Simulation summary

| Formula | Space group | System | Theory | Result |
|---|---|---|---|---|
| Ti | P63/mmc, hexagonal | vacancy-mediated W diffusion, Ti-site substitutional–vacancy pair, vacancy also on the Ti site | DFT (r2SCAN) | μ(W) at the transition state 0.0 μ_B; relaxation volume at the saddle point -11.1 Å³; shortest W-Ti interatomic distance at the saddle point 2.51 Å |
| Ti2AlN | P63/mmc, hexagonal | W interstitial (W_{i}) | DFT (r2SCAN) | W site moment, m(W) 0.0 μ_B; Ω_rel 14.8 Å³; nearest W–Al separation 2.38 Å; nearest W–Ti separation 2.61 Å |
| Cu | Fm-3m, cubic | tungsten as a solute on the (111) face, W substituting for a mid-terrace surface Cu atom on unreconstructed vicinal (332), close-packed B-type steps (triangular microfacet), terrace width 11.7 Å, one W per 7.6 Å of step | DFT (PBEsol) | W site moment, m(W) 0.0 μ_B |